Computed values

gaseous MoF5(SMe), name: pentafluoro(methanethiolato)molybdenum by ωB97X-D3(BJ) → Hirshfeld partial charge on molybdenum 1.00 e, least positive fluorine partial atomic charge (Hirshfeld) -0.23 e, highest Hirshfeld charge on any F atom -0.19 e, Hirshfeld charge on the methanethiolato ligand 0.06 e
gaseous MoF5Cl⁺, doublet, cation of: chloropentafluoromolybdenum by ωB97X-D3(BJ) → Hirshfeld partial charge on molybdenum 1.23 e, least positive fluorine partial atomic charge (Hirshfeld) -0.11 e, highest Hirshfeld charge on any F atom -0.06 e, Hirshfeld partial charge on chlorine 0.29 e, Hirshfeld Nα − Nβ for the Mo atom 0.01, min. Hirshfeld spin on one F atom 0.00
gaseous MoF5(SH)⁺, doublet, rearranged, cation of: pentafluoro(sulfanyl)molybdenum by ωB97X-D3(BJ) → Hirshfeld partial charge on molybdenum 1.13 e, least positive fluorine partial atomic charge (Hirshfeld) -0.14 e, highest Hirshfeld charge on any F atom -0.03 e, Hirshfeld Nα − Nβ for the Mo atom 0.78, min. Hirshfeld spin on one F atom 0.00, maximum Hirshfeld spin population on a single F atom 0.09
gaseous Mo(C4H6)(CO)2, name: (butadiene)dicarbonylmolybdenum by ωB97X-D3(BJ) → Hirshfeld partial charge on molybdenum 0.44 e, Hirshfeld charge on the butadiene ligand -0.15 e, algebraically smallest Hirshfeld charge of an individual carbon monoxide ligand -0.19 e, highest Hirshfeld charge on any carbonyl ligand -0.10 e
gaseous MoF5Cl⁻, doublet, anion of: chloropentafluoromolybdenum by ωB97X-D3(BJ) → Hirshfeld partial charge on molybdenum 0.84 e, least positive fluorine partial atomic charge (Hirshfeld) -0.32 e, highest Hirshfeld charge on any F atom -0.26 e, Hirshfeld partial charge on chlorine -0.36 e, Hirshfeld Nα − Nβ for the Mo atom 0.79, min. Hirshfeld spin on one F atom -0.01
gaseous MoF4Cl⁻, triplet, anion of: chlorotetrafluoromolybdenum by ωB97X-D3(BJ) → Hirshfeld partial charge on molybdenum 0.72 e, least positive fluorine partial atomic charge (Hirshfeld) -0.40 e, highest Hirshfeld charge on any F atom -0.29 e, Hirshfeld partial charge on chlorine -0.45 e, Hirshfeld Nα − Nβ for the Mo atom 1.65, min. Hirshfeld spin on one F atom 0.05
gaseous MoO2(NEtMe), name: (ethylmethylamido)dioxomolybdenum by ωB97X-D3(BJ) → Hirshfeld partial charge on molybdenum 0.79 e, Hirshfeld atomic charge of each O -0.41 e, Hirshfeld partial charge on the ethylmethylamino group 0.02 e, Hirshfeld Nα − Nβ for the Mo atom 0.96, Hirshfeld spin population on each O atom 0.02, sum of Hirshfeld atomic spin populations over the ethylmethylamido ligand -0.01
gaseous Mo(CO)(PH3), name: carbonyl(phosphine)molybdenum by ωB97X-D3(BJ) (remark: a ground state's spin is unsure; the neutral has a lower form) → Hirshfeld partial charge on molybdenum 0.26 e, total Hirshfeld charge of the carbon monoxide ligand -0.35 e, Hirshfeld charge of the phosphine ligand 0.09 e, Hirshfeld Nα − Nβ for the Mo atom 1.93, carbonyl ligand Hirshfeld spin population -0.04, Hirshfeld ρ_spin(PH₃) 0.10
gaseous Mo(OH)4⁺, doublet, cation of: tetrahydroxomolybdenum by ωB97X-D3(BJ) → Hirshfeld partial charge on molybdenum 1.14 e, Hirshfeld charge of the least positive hydroxo (OH) ligand -0.04 e, highest charge on one hydroxyl ligand from Hirshfeld population analysis -0.02 e, Hirshfeld Nα − Nβ for the Mo atom 0.78, lowest Hirshfeld fragment spin population of a hydroxo (OH) ligand 0.03, highest net Hirshfeld spin carried by any one hydroxo (OH) group 0.07
gaseous Mo(NtBu)H2⁺, doublet, cation of: (tert-butylimido)dihydridomolybdenum by ωB97X-D3(BJ) → Hirshfeld partial charge on molybdenum 0.92 e, Hirshfeld (stockholder) charge of the t-BuN moiety 0.21 e, Hirshfeld charge on each terminal H atom bonded to the central Mo -0.06 e, Hirshfeld Nα − Nβ for the Mo atom 1.08, tert-butylimido Hirshfeld spin population -0.11, spin population (Hirshfeld) of each terminal hydrogen attached to the central molybdenum 0.01
gaseous MoF5(NH2), name: amidopentafluoromolybdenum by ωB97X-D3(BJ) → Hirshfeld partial charge on molybdenum 1.07 e, least positive fluorine partial atomic charge (Hirshfeld) -0.24 e, highest Hirshfeld charge on any F atom -0.20 e, Hirshfeld group charge q(NH2) of the amido ligand 0.02 e
gaseous MoO2(OEt)⁺, singlet, cation of: ethoxodioxomolybdenum by ωB97X-D3(BJ) → Hirshfeld partial charge on molybdenum 1.33 e, Hirshfeld charge on each terminal O atom bonded to the central Mo -0.23 e, stockholder (Hirshfeld) charge on the EtO ligand 0.12 e